With HSE06, we obtain for a vacancy of Si next to interstitial F in 4H-SiC (P63mc) (4H polytype, charge -2, spin 1/2, on the quasi-cubic site of Si, about Cs symmetry, nucleus: Si with 4 C at 1.83 to 1.90 Å, 1.83 Å from the atom with the most spin) (remark: the isotropic part lacks core polarization) a principal ²⁹Si hyperfine value (smallest in size) of 31.1 MHz, a principal ²⁹Si hyperfine value (middle in size) of 32.9 MHz and a principal ²⁹Si hyperfine value (largest in size) of 35.4 MHz. Calculations on copper on a lattice site (Cu_Si) in Si (charge -2, spin 1/2, about Cs symmetry, nucleus: Si with 4 Si at 2.36 to 2.37 Å, 2.37 Å from the atom with the most spin, mean of 2 alike) with HSE06 (remark: the isotropic part lacks core polarization) yield a principal ²⁹Si hyperfine value (smallest in size) of -9.37 MHz, a principal ²⁹Si hyperfine value (middle in size) of -10.6 MHz and a principal ²⁹Si hyperfine value (largest in size) of -17.6 MHz. With HSE06, we obtain for a carbon substitutional on silicon (C_Si) in β-Si3N4 (charge -3, spin 1/2, about C1 symmetry, nucleus: Si with 4 N at 1.71 to 2.13 Å and 1 C at 1.94 Å, 1.94 Å from the atom with the most spin) (remark: this charge is never the stable one; the isotropic part lacks core polarization) a principal ²⁹Si hyperfine value (smallest in size) of 26.5 MHz, a principal ²⁹Si hyperfine value (middle in size) of 26.8 MHz and a principal ²⁹Si hyperfine value (largest in size) of 31.5 MHz. Calculations on an iridium interstitial defect (Ir_i) in α-quartz SiO2 (charge +1, spin 1, about C2 symmetry, nucleus: Si with 4 O at 1.60 to 1.63 Å, 3.4 Å from the atom with the most spin, mean of 2 alike) with HSE06 (remark: the isotropic part lacks core polarization) yield a principal ²⁹Si hyperfine value (smallest in size) of 0.48 MHz, a principal ²⁹Si hyperfine value (middle in size) of 1.53 MHz and a principal ²⁹Si hyperfine value (largest in size) of 1.59 MHz.